First-principles data

compound & case & method & remark & sum of the two in-plane components of the infrared intensity per cell [km/mol] \\
\hline
Q³ α-cristobalite SiO$_{2}$(101) surface (4.9 SiOH nm⁻²) & band of the bend of OH bonded to Hf and Si (one mode per cell) at the reacting site after the step Si-O-H* + HfCl4 → Si-O-HfCl3* + HCl (earlier: SiCl4 binds at O-H and loses Cl as HCl, then H2O replaces the grafted group's Cl with OH, releasing HCl (three times)), 1.6 nm² per periodic cell & PBEsol & not checked against measurements; the product may have lower forms; rough, from few k-points & 29 \\